Crystal; Case; Functional; Remark; log10(s_r) at 300 °C, with s_r the reactive sticking coefficient without blocking by the layer
the reaction IrCl(CO)3* → Ir(CO)3* + Cl* on Ir(111) precovered with 5.8 NH per nm²; 1.03 nm² cell; harmonic transition-state theory on rev-vdW-DF2; "this method missed its lab check on clean surfaces' barriers; the saddle has no imaginary mode on a rigid slab; may be too fast, as any rise to the separated fragments isn't counted"; 0.0